Computed values

Task: estimate the r²SCAN+rVV10 result for AlSe (aluminium monoselenide) [P6_3/mmc].
Answer: crystal density 3.52 g/cc, energy relative to the most stable decomposition products 7 meV/atom and energy of cohesion 4.04 eV/atom

Task: estimate the r2SCAN result for Mg3HfCu8H [Cm].
Answer: crystal density 7.33 g/cc, energy of cohesion 3.58 eV/atom and N(EF) 0.316 per eV per atom

Q: What does r2SCAN give for Tl4Sc5 [P6_3/mcm]?
A: The crystal density is 8.24 g/cc, the energy relative to the most stable decomposition products is 2 meV/atom, the energy of cohesion is 3.53 eV/atom and the N(EF) is 0.65 per eV per atom.

Task: estimate the r²SCAN+rVV10 result for monoclinic BiLaOS2.
Answer: crystal density 6.22 g/cc, energy relative to the most stable decomposition products -6 meV/atom and energy of cohesion 5.14 eV/atom

Task: estimate the r²SCAN+rVV10 result for CuAsTe [Pnma].
Answer: crystal density 6.06 g/cc, energy relative to the most stable decomposition products -1 meV/atom, energy of cohesion 3.28 eV/atom and N(EF) 0.18 per eV per atom

Q: What does r2SCAN give for Lu6Se2S3 [C2/m]?
A: The crystal density is 9.03 g/cc, the energy relative to the most stable decomposition products is 32 meV/atom, the energy of cohesion is 5.36 eV/atom and the N(EF) is 0.38 per eV per atom.

Q: What does r2SCAN give for BeHf3N [Cmcm]?
A: The crystal density is 12.06 g/cc, the energy relative to the most stable decomposition products is -17 meV/atom, the energy of cohesion is 6.45 eV/atom and the N(EF) is 0.66 per eV per atom.

Q: What does MS2 give for PdMg4Y [Pmma]?
A: The crystal density is 3.64 g/cc and the N(EF) is 0.55 per eV per atom.